DFT results

Compound	System	Functional	Remark	Quadrupole coupling C_Q of ⁷¹Ga [MHz]
low-density amorphous InGaZnO4 (5.53 g/cm³)	Ga atom (bonded to 4 O; to 5 O without the defect; 2.28 Å from the defect) at an O vacancy (charge +2; the missing O was bonded to 2 Ga and 2 Zn; nearest metals Zn at 2.1 Å, Ga at 2.3 Å, Ga at 2.4 Å, Zn at 2.4 Å and Ga at 2.9 Å)	LAK on r²SCAN geometries	such values missed their lab check; a learned potential made the glass	30.8